Crystal; Case; Theory; Remark; LTC at 300 K with a 20 nm boundary MFP [W/(m K)]; LTC at 300 K with a 100 nm boundary MFP [W/(m K)]; LTC at 300 K with a 1000 nm boundary MFP [W/(m K)]
3C-SiC; B(C), defect charge -1, concentration 1e20 cm⁻³, carrier-phonon scattering not included; HSE06 (partly with r2SCAN force constants) + T-matrix and Boltzmann transport; "the same calculation in r2SCAN missed its lab check on dopants that give free carriers; the defect's scattering is probably a little low; the change in the bonds probably reaches beyond the atoms calculated"; 37.5; 110; 263